DFT results

Within r2SCAN, the (100) face of AsIn₅P₂Sb₂ (space group Imm2) (t_film = 6.5 Å) is found to have a surface energy per unit area of 0.6 J m-2.
Within r2SCAN, a Bi atom occupying a Zr lattice site (site 2 of 2) in GaN₂SZr₄ (space group P6̄m2) (substituted fraction x = 1/16) (remark: doubtful) is found to have a substitution energy of 3.4 eV.
The (110) face of Sc₂ZnZr (space group P4/mmm) (t_film = 6.8 Å) was studied in r2SCAN, where its density of states within about 0.2 eV of the Fermi energy equals 1.495 states/eV per atom.
Within r2SCAN, the (112̄0) face of BaBiPt (space group P6₃/mmc) (t_film = 9.4 Å) is found to have an electron work function of 3.6 eV.
A Hg atom occupying an In lattice site (site 3 of 3) in Ga₂In₅Sb₇ (space group F222) (substituted fraction x = 1/15) was studied in SevenNet-0 (machine-learned potential), where its substitution energy equals 0.2 eV.
Cr₃MoTi₂V₁₀ (space group Pmmm) was studied in r2SCAN, where its crystal density equals 6.654 g/cm³, its average nearest-neighbour interatomic distance equals 2.570 Å, its a equals 5.974 Å, its unit cell dimension b equals 5.983 Å, its c equals 5.984 Å and its avg. distance from Mo to its 8 NNs equals 2.630 Å.
A neutral Cu antisite on the Co site (next to 4 Co, 4 Cu and 4 Ni) in CoCuNi (space group P4mm) (54-atom host supercell) was studied in PBEsol, where its density of states within about 0.4 eV of the Fermi energy equals 1.159 states/eV per atom, its near-EF spin polarization equals -60.59 %, its net spin magnetic moment per cell equals 37.83 μ_B and its maximum local spin moment equals 1.685 μ_B.
Zr5TiSn2 (space group Pm) was studied in vdW-DF-cx (remark: doubtful: it includes the strain energy of another functional's geometry), where its excess enthalpy over a mechanical mixture of Pmmn Ti₃Sn and Pmmn Zr₃Sn equals 16.64 meV/atom.